## c-indium sesquioxide, pair made of substitutional Ti on the In site and an O self-interstitial, charge 0, spin 1/2, on the In site with 6 O at a mean 2.19 Å, about C1 symmetry, nucleus: In with 6 O at 2.13 to 2.21 Å, 2.15 Å from the atom with the most spin
r2SCAN on HSE06 geometries results
remark: this charge is never the stable one; the isotropic part lacks core polarization
A_iso(¹¹⁵In): -41.2 MHz
b(¹¹⁵In) (A∥ = a + 2b): -1.04 MHz